Simulation summary

When TiMoB4 (P6/mmm) is calculated with r2SCAN, the mean atomic volume is 9 Å3/atom.
We ran PBEsol on RhZn2 (Cmcm) and found that its mean atomic volume is 13 Å3/atom.